DFT results

Ag2ZrTeO6 (space group R-3) by hybrid DFT (HSE06) → calculated lowest direct bandgap 3.55 eV, calculated energy gap including spin-orbit interaction 3.41 eV
(111) CuSr2O2Se surface (space group P4/mmm) by DFT (r2SCAN) → surface energy γ 0.87 J/m2
lithium zinc thiophosphate (LiZnPS4) (space group I-4) by hybrid DFT (HSE06) → calculated lowest direct bandgap 4.30 eV
Fe3Ge2Si (space group P6/mmm) by DFT (r2SCAN) → volumetric mass density 6.68 g/cm3, ΔE vs. competing phases 136 meV per atom, crystal binding energy relative to isolated atoms 4.41 eV/atom, density of states at the Fermi level 0.58 per eV per atom
TmMn4Si2 (space group Cmmm), (130) surface by DFT (r2SCAN) → surface energy γ 1.60 J/m2
K3Li3P2 (space group P3m1) by AFQMC on cohesion (against r2SCAN) → cohesive energy correction ΔE_coh from AFQMC 0.02 eV/atom
RaSbO2Cl (space group Cmcm) by the RPA on formation and cohesion (on r2SCAN's orbitals) → atomisation energy per atom within the random phase approximation (RPA) 4.33 eV/atom, formation energy in the random phase approximation -2.289 eV/atom
cubic perovskite MgAgF3 by DFT (r2SCAN) → modulus of rigidity (G) 44 GPa, E-modulus 115 GPa
CaLa2Te4 (space group I-42d) by G0W0 with spin-orbit coupling → calculated bandgap energy 1.97 eV
Zn3Ni2Ca (space group P6/mmm) by DFT (r2SCAN) → total magnetic moment per atom 0.00 Bohr magnetons per atom
Al2SrAs2O7 (space group R-3) by DFT (r2SCAN) → heat of formation -2.53 eV/atom
(331) fluorite protactinium dioxide surface by DFT (r2SCAN) → electron work function 2.26 eV
(100) Ga2CuPdLa surface (space group P4/nmm) by DFT (r2SCAN) → surface energy γ 1.21 J/m2
Mn5Ge (space group Cmmm) by DFT (r2SCAN) → modulus of rigidity (G) 50 GPa, E-modulus 123 GPa
BaTe2O6 (space group Cmcm) by r2SCAN+rVV10 → volumetric mass density 6.23 g/cm3, ΔE vs. competing phases -24 meV per atom, crystal binding energy relative to isolated atoms 4.46 eV/atom
CaTiSiO5 (space group C2/c) by r2SCAN+rVV10 → volumetric mass density 3.57 g/cm3, crystal binding energy relative to isolated atoms 6.65 eV/atom [experiment: density = 3.5 g/cm³ (titanite)]